Calculated properties

Compound	Space group	Method	Volume [Å³ per atom]
W6Mo	No. 69	GGA-PBEsol	15.7